- WSi2 (C2/m), dilute Ge solute: GGA-PBEsol heat of solution of Ge on Si's site 0.25 eV, heat of solution of Ge on Si's site at saturation 0.25 eV, change of volume by one atom of Ge on Si's site 2.3 Å³